Q: What does DFT-r2SCAN give for Hf0.5Zr0.5O2 (polar orthorhombic Pca2₁) doped with Lu on 6.25% of the cation sublattice and charge-balanced by vacancies on 1.56% of O sites (biaxially strained (0%) (111) film, single Hf15Zr15Lu2O63 SQS, coherent polarization reversal through the tetragonal structure) (remark: not checked against measurements)?
A: The energy difference between the reversed and initial states at fixed dopant positions is 10.8 meV per formula unit and the spontaneous polarization Ps (half the switched charge along c) is 47.8 μC cm⁻².

Q: What does RPBE at r2SCAN's lattice give for the silicon-titanium pair (Si_Hf–Ti_Hf) in ferroelectric orthorhombic hafnium oxide (charge -1, C1 symmetry, atom: the defect's Si, with 6 O as neighbours)?
A: The Einstein wavenumber ν̃_E in the stiffest direction with the remaining atoms held fixed (supercell of 96 sites, one k-point) is 504 cm^-1.